[r2SCAN+U] AcCo4O8 (C2/m, No. 12) (remark: One compound that might be among its lowest competing phases, Ac4Co6O19 (structure by analogy, space group I23, with 29 atoms in its primitive cell), went uncalculated, so the energy above the hull may be too low): energy above hull = 36 meV/atom
[DFT (r2SCAN)] Cu10Ge3 (P63/m, No. 176): electrons per atom (filled shells, Cu 3d) = 9.8, band centre from the Fermi level (filled shells, Cu 3d) = -3.45 eV, electrons per atom (filled shells, Ge 4s) = 1.6, band centre from the Fermi level (filled shells, Ge 4s) = -9.24 eV, electrons per atom (filled shells, Ge 4p) = 3.5, band centre from the Fermi level (filled shells, Ge 4p) = -4.28 eV